Computed values

dissociative electron ionisation of an isolated SnH(OH)3 molecule into SnH(OH)2⁺, neutral OH and 2 outgoing electrons | ωB97M-V//ωB97X-D3(BJ) (remark: not checked against measurements) | thermochemical threshold at 0 K: 11.54 eV
the gas-phase dissociative ionization e⁻ + ZnCl(OEt) → Zn(OEt) + Cl⁺ + 2 e⁻ | PBE0-D3(BJ)//ωB97X-D3(BJ) (remark: not checked against measurements) | thermochemical threshold at 0 K: 17.39 eV